DFT results

Compound  Space group  Functional  Result
HfGe2N4  C2/m, #12  r2SCAN meta-GGA  net magnetic moment μ 0.00 μ_B/atom
Bi2SbSe5  C2/m, #12  r²SCAN+rVV10  ρ 6.73 g cm⁻³; energy relative to competing phases 44 meV atom⁻¹; E_coh 3.00 eV per atom
intermetallic CoNi8  I4/mmm, #139  r2SCAN meta-GGA  ρ 9.27 g cm⁻³; energy relative to competing phases -1 meV atom⁻¹; E_coh 4.67 eV per atom; N(EF) 0.82 per eV per atom
AuRuO2 (gold ruthenium oxide)  P-1, #2  r2SCAN meta-GGA  net magnetic moment μ 0.00 μ_B/atom